First-principles data

- ZnMg₅SSe₂Te₃ (Pm, monoclinic): r²SCAN-L (remark: doubtful: it includes the strain energy of another functional's geometry) ΔH_mix relative to Zn₆SSe₂Te₃ (Pm) and Mg₆SSe₂Te₃ (Pm) 17.23 meV/atom